DFT results

Crystal, Case, Functional, Remark, Result
"Si0.5Ge0.5(100)-(2×1), with one H on each dimer atom", "surface Si atom (bonded to 2 Si and Ge, and to Zn of the adsorbate; level with the adsorbate-free surface's top heavy atom) beside the adsorbed product of the step Si-H* + ZnEt2 → Si-ZnEt* + C2H6, coverage 0.82 per nm²", r²SCAN ΔSCF on r²SCAN+rVV10 geometries, "its lab check passed, but had no case like this; one random arrangement of the alloy; the product may have lower forms", "core-level Si 2p3/2 binding energy (from the vacuum level of the adsorbate-free surface, calibrated to one measured line) 103.72 eV; core-level Si 2p3/2 binding-energy shift (relative to the substrate's own line) -0.23 eV; initial-state part of the Si 2p3/2 shift (relative to the substrate's own line) -0.34 eV; final-state (screening) part of the Si 2p3/2 shift (relative to the substrate's own line) 0.11 eV"
α-cristobalite SiO2 (101) with silanol number αOH = 4.9 nm⁻² (single silanols), "Si atom (in C4H13N2O3Si; bonded to H and 2 N, and to O of the surface) of the adsorbed product of the step O-SiH(NMe2)2* + O3 → O-SiH(NMe2)(NMeCH2-OOOH)* (earlier: SiH(NMe2)3 binds at O-H and loses NMe2 as HNMe2), coverage 0.61 per nm²", HSE06 ΔSCF on r²SCAN+rVV10 geometries, "its lab check passed, but had no case like this; the product may have lower forms", "core-level Si 2p3/2 binding energy (from the vacuum level of the adsorbate-free surface, calibrated to one measured line) 107.50 eV; core-level Si 2p3/2 binding-energy shift (relative to the substrate's own line) -1.19 eV"
clean Si(100)-p(2×2) with buckled dimers, "surface Si atom (bonded to 3 Si, and to Cl of the adsorbate; 0.3 Å below the adsorbate-free surface's top heavy atom; one of 2 alike) beside reacted WCl5 (split into Cl3W (on Si) and 2 × Cl (on Si)), coverage 0.85 per nm²", r²SCAN ΔSCF on r²SCAN+rVV10 geometries, "its lab check passed, but had no case like this; other products may be lower", "core-level Si 2p3/2 binding energy (from the vacuum level of the adsorbate-free surface, calibrated to one measured line) 105.14 eV; core-level Si 2p3/2 binding-energy shift (relative to the substrate's own line) 0.89 eV; initial-state part of the Si 2p3/2 shift (relative to the substrate's own line) 0.69 eV; final-state (screening) part of the Si 2p3/2 shift (relative to the substrate's own line) 0.20 eV"